1. product complex (PC) for TaH3I2 + H2 → TaH4I + HI (protolysis, gas phase), singlet spin state: ωB97X-D3(BJ) H–I distance (bond formed in the reaction) 1.62 Å, MBO(H–I) for the bond formed during the reaction 0.94